compound & symmetry & case & functional & remark & result \\
\hline
wurtzite aluminum nitride & - & Hf incorporated on the Al sublattice complexed with B incorporated on the Al sublattice (Hf_Al–B_Al), charge 0, spin 1/2, about C1 symmetry, nucleus: Al with 4 N at 1.87 to 1.89 Å, 3.06 Å from the atom with the most spin & hybrid DFT (HSE06) & - & quadrupole coupling eQVzz/h of ²⁷Al 3.67 MHz; field-gradient asymmetry η 0.79; net spin on the atom (in its Voronoi cell) 0.013 electrons; net s spin on the atom (in its PAW sphere) 0.004 electrons; net d spin on the atom (in its PAW sphere) 0.004 electrons \\
alpha-Al2O3 & R-3c & Hf on Al's site next to interstitial O, charge 0, spin 1/2, about C1 symmetry, nucleus: Al with 6 O at 1.84 to 2.00 Å, 1.84 Å from the atom with the most spin & DD-PBE0 on HSE06 geometries & this charge is never the stable one & quadrupole coupling eQVzz/h of ²⁷Al 4.24 MHz; net spin on the atom (in its Voronoi cell) -0.009 electrons \\